Rh(CH2CHCH2)(CO)2 adsorbed on Rh(211) precovered with 11.2 H per nm², 1.07 nm² cell; rev-vdW-DF2 (remark: this method missed its lab check on clean surfaces); adsorption energy (negative if bound): -3.34 eV
Pt(CH2CHCH2)2 adsorbed on Si-terminated PtSi(011) (axes b < a < c) precovered with 3.8 N(CH3)2 per nm², 1.58 nm² of surface per periodic cell; r2SCAN+rVV10//rev-vdW-DF2 (remark: the same calculation in rev-vdW-DF2 missed its lab check on clean surfaces); adsorption energy (negative if bound): -2.39 eV
MoF6 adsorbed on the F-precovered (7.3 nm⁻²), Si-terminated (112) surface of tetragonal MoSi2, 1.24 nm² of surface per periodic cell; rev-vdW-DF2 (remark: this method missed its lab check on clean surfaces; the surface itself rearranges; the layer rearranges into a higher form than its reference, and a lower one may exist; may include a further rebuilding of the surface); adsorption energy (negative if bound): -0.91 eV
N2O adsorbed on the hydroxylated monoclinic HfO2 (001) surface (7.6 bridging OH/nm²), coverage 0.95 × 10¹⁴ cm⁻², molecular state; r2SCAN+rVV10 (remark: not checked against measurements); adsorption energy (negative if bound): -0.41 eV
MoCl5 adsorbed on GaN(0001), with OH on three in four of the top Ga atoms and H2O on the rest, coverage 0.95 per nm², intact; HSE06-D3//r2SCAN+rVV10 (remark: not checked against measurements; the slab has an unscreened polarization field; the surface is metastable, as it has a lower form; at best metastable, as a reacted form is lower in r2SCAN+rVV10; a bond of the surface opens); adsorption energy (negative if bound): -2.06 eV
adsorbed Al(CH3)2Cl on Me-amd-precovered (3.0 nm⁻²) Al/Ni-terminated NiAl(110), 1.64 nm² cell, Me-amd: N,N'-dimethylacetamidinate; rev-vdW-DF2 (remark: this method missed its lab check on clean surfaces); adsorption energy (negative if bound): -0.47 eV
WOF4/CH3-covered tetragonal WSi2(112) (Si-terminated, 4.8 CH3/nm²), 1.24 nm² of surface per periodic cell; rev-vdW-DF2 (remark: this method missed its lab check on clean surfaces); adsorption energy (negative if bound): -0.36 eV
RuCl2(CO)3 on C2H5-precovered Ru(0001) (3.9 C2H5/nm²), 1.02 nm² of surface per periodic cell; optB88-vdW//rev-vdW-DF2 (remark: the same calculation in rev-vdW-DF2 missed its lab check on clean surfaces); adsorption energy (negative if bound): -4.35 eV
HI adsorbed on the Ir(111) surface with 1.9 preadsorbed EtCp ligands per nm², 1.61 nm² of surface per periodic cell; r2SCAN+rVV10//rev-vdW-DF2 (remark: the same calculation in rev-vdW-DF2 missed its lab check on clean surfaces); adsorption energy (negative if bound): -0.51 eV
H2 on δ-Ni2Si(100) in the b < a < c setting, Ni-terminated, precovered with SiCl (5.7 nm⁻²), 1.05 nm² of surface per periodic cell; rev-vdW-DF2 (remark: this method missed its lab check on clean surfaces); adsorption energy (negative if bound): -0.34 eV; change in adsorption energy from the clean surface (positive if weaker): 0.24 eV
WF6 adsorption on clean P4_2/mnm GeO2(110), coverage 0.93 × 10¹⁴ cm⁻², molecular state; ωB97M-V//r2SCAN+rVV10 (remark: not checked against measurements; partly dissociated, with a bond stretched by over 18%; depends on the slab's thickness); adsorption energy (negative if bound): -1.02 eV
SiH4 on Br-precovered Mo(321) (6.3 Br/nm²), 1.11 nm² of surface per periodic cell; RPBE//rev-vdW-DF2 (remark: the same calculation in rev-vdW-DF2 missed its lab check on clean surfaces; the layer rearranges into a higher form than its reference, and a lower one may exist; an adsorbed state may be short-lived; it may split as it lands); adsorption energy (negative if bound): 0.19 eV
SiH2Cl2 adsorbed on bare zinc-blende ZnS(110), coverage 0.82 per nm², intact; RPBE-D3//r2SCAN+rVV10 (remark: the same calculation in r2SCAN+rVV10 missed its lab check); adsorption energy (negative if bound): -0.44 eV
O3 on fluorinated hex-La2O3(0001), 15.0 F per nm², coverage 0.83 × 10¹⁴ cm⁻², molecular state; HSE06-D3//r2SCAN+rVV10 (remark: not checked against measurements; one of several forms of this termination; the surface is metastable, as it has a lower form; a bond of the surface opens); adsorption energy (negative if bound): -0.32 eV
SiH3N(C(CH3)(NCH3))(CH3) on the CoSi2(110) surface terminated by both Co and Si; RPBE//rev-vdW-DF2 (remark: the same calculation in rev-vdW-DF2 missed its lab check; some starts fell apart, so it may be short-lived); adsorption energy (negative if bound): 0.59 eV; formation energy (against CH4(g), NH3(g), SiH4(g) and H2(g)): 5.86 eV
SiHMe3 adsorbed on Ge(100)-(2×1), with one OH and one H on each dimer, and every OH on the same side of the row, coverage 0.78 × 10¹⁴ cm⁻², molecular state; rev-vdW-DF2//r2SCAN+rVV10 (remark: not checked against measurements; at best metastable, as a reacted form is lower in r2SCAN+rVV10); adsorption energy (negative if bound): -0.36 eV